- bare Au(111) substrate, ordered monolayer of the alkyne C14H26 (R-C≡CH → RCC* + ½ H2, R = dodecyl): optB88-vdW on rev-vdW-DF2 geometries (remark: this kind of calculation missed its lab check; without the herringbone reconstruction) grafting density σ with minimum energy per molecule (σ = 3.92, 4.58 or 5.49) 5.49 molecules/nm²
- gaseous W(C2Me2)(CO)5, name: (2-butyne)pentacarbonyltungsten: ωB97M-V//ωB97X-D3(BJ) (remark: not checked against measurements) vertical ionization energy 7.15 eV, adiabatic ionisation potential (AIP) 6.88 eV, adiabatic electron affinity (anion is a weakly bound complex of fragments) 0.77 eV, vertical detachment energy (VDE) of the anion as a loosely bound fragment complex 1.90 eV
- 4H-silicon carbide (space group P63mc), Cd replacing Si (Cd_Si), 4H polytype, charge +1, spin 3/2, on the hexagonal site of Si, about C3v symmetry, nucleus: Cd with 4 C at 2.17 to 2.18 Å, part of the defect, 2.17 Å from the atom with the most spin: r2SCAN on HSE06 geometries (remark: the isotropic part lacks core polarization) isotropic hyperfine parameter a(¹¹¹Cd) 312 MHz, ¹¹¹Cd dipolar hyperfine constant A_dip (A∥ = A_iso + 2A_dip) -0.10 MHz
- β-gallia, Li–Ti defect pair (Li_Ga–Ti_Ga), charge +1, spin 1, on the Ga site with 4 O at a mean 1.84 Å and the Ga site with 6 O at a mean 2.00 Å, about C1 symmetry: PBEsol on HSE06 geometries net spin magnetization summed over all Ga sites -0.03 electrons, net spin magnetization summed over all Li sites -0.01 electrons, net spin magnetization summed over all O sites 2.04 electrons, net spin magnetization summed over all Ti sites 0.00 electrons
- tetragonal BaTiO3(001) thin film (space group P4mm) with platinum (001) top and bottom electrodes shorted together, 17 cation planes thick, ending in BaO, fcc Pt strained to fit the film, abrupt single-domain model, with Sr in place of all the outermost cations at its top interface: TASK on r2SCAN+rVV10 geometries (remark: not checked against measurements; such voltages were far off in lab checks, mostly with the wrong sign) built-in potential at zero displacement field (top minus bottom electron barrier) -0.19 V
- the reaction Rh(acac)(cod)* + O* → Rh(cyclo[CH2CH2CHCHCH2CHCHCH])(acac)* + OH* on Rh(211) precovered with 7.9 O per nm², 1.78 nm² cell, acac: acetylacetonate, cod: 1,5-cyclooctadiene: optB88-vdW//rev-vdW-DF2 (remark: the same calculation in rev-vdW-DF2 missed its lab check on clean surfaces' barriers; the layer rearranges into a higher form than its reference, and a lower one may exist; the clean surface was searched harder than the layer; it binds differently on the clean surface; the clean surface's cell may differ in width) change in transition-state energy from the clean surface, with both energies relative to the gas 2.68 eV
- amorphous In-Ga-Zn oxide (In:Ga:Zn = 1:1:4), Ga atom (bonded to 4 O; 2.56 Å from the defect) at interstitial H (charge -1; as a hydroxyl; nearest metals Ga at 2.4 Å, Ga at 2.6 Å, Ga at 2.6 Å, Zn at 2.7 Å and Zn at 2.8 Å): LAK on r2SCAN geometries (remark: such values missed their lab check; a learned potential made the glass; it may ionize in a larger cell; metals trap two of the electrons, and in HSE06 such forms are almost never as stable as charge +1; includes a lasting rearrangement of the glass) nuclear quadrupole coupling constant C_Q of ⁷¹Ga -10.5 MHz
- reconstructed a-Si3N4 surface with NH2 and NH groups, further modified with 6.9 HF per nm², recoil ejection of SiF2(NH2)(NH3) from the surface, kick along the outward normal to the group fragment of 1 Si, 2 F, 2 N and 5 H as a whole, which has 1 Si-N bond to the surface and whose Si lies 1.24 Å below the highest atom, 1.16 nm² cell at 0 K, one trajectory after a recoil of 7.98 eV: r2SCAN molecular dynamics (remark: may be off, as the trajectory didn't conserve energy well; a learned potential made the glass) potential energy change at 13.3 fs 1.16 eV, potential energy change at 29.8 fs 2.63 eV, potential energy change at 49.3 fs 4.10 eV, potential energy change at 79.3 fs 5.35 eV, potential energy change at 147.06 fs 5.02 eV, potential energy change at 243.02 fs 5.22 eV